Zr<sub>2</sub>NbAl<sub>9</sub> [C2/m, No. 12]
functional: MACE-MPA-0 (machine-learned potential)
lowest optical phonon at the zone centre (negative if imaginary): 135.3 cm⁻¹

Hf<sub>3</sub>Se<sub>5</sub>Te, free-standing 2D crystal, +1.2% biaxial strain in its plane
functional: DFT-PBE
electron affinity: 4.85 eV

HfMoWTiO8 [Pm]
functional: DFT-PBEsol
density of states within about 0.4 eV of the Fermi level: 0.479 states/eV per atom
spin polarisation near the Fermi level: 17.07 %
largest spin moment on one atom: 1.072 μB

Al<sub>6</sub>P<sub>5</sub>As [C222, No. 21]
functional: PET-OMAD-S (machine-learned potential)
lowest optical phonon at the zone centre (negative if imaginary): 103.6 cm⁻¹

ScSi<sub>3</sub> [Pm-3m, No. 221]
functional: DFT (LDA)
shear modulus (Hill average): 52.04 GPa
Young's modulus (Hill average): 133.9 GPa
elastic constant C11: 150.9 GPa
elastic constant C12: 81.13 GPa
elastic constant C44: 68.05 GPa
Poisson's ratio (Hill average): 0.286

Sr2SeSO2 [Cc], (001) biaxial strain, ε = +2%
functional: DFT-PBEsol
calculated smallest direct gap: 1.253 eV

Fe<sub>2</sub>CoPd [Pmmm, No. 47]
functional: DFT-r2SCAN
magnetic moment: 2.01 μB/atom

Ag<sub>2</sub>Co<sub>3</sub>TaO<sub>8</sub> [C2/m, No. 12]
functional: DFT-r2SCAN
largest spin moment on one atom: 2.840 μB

BaSrHfSnO6 [Pmmm]
functional: DFT-PBE
electron effective mass: 0.35 m_e

CuCd<sub>2</sub>GaS<sub>4</sub> [I-42m, No. 121], -1.2% biaxial strain in the (100) plane
functional: PET-MAD-S 1.6 (machine-learned potential)
lowest optical phonon at the zone centre (negative if imaginary): 58.93 cm⁻¹

ordered Si<sub>0.125</sub>Ge<sub>0.875</sub> [P-43m, No. 215], +0.8% biaxial strain in the (111) plane
functional: Tersoff (force field)
energy relative to the unstrained cell: 1.648 meV/atom
mean in-plane stress, positive in tension: 1.463 GPa

GaAl<sub>2</sub>P<sub>3</sub> [P3m1, No. 156]
functional: DFT-PBEsol
volume: 20.3 Å³/atom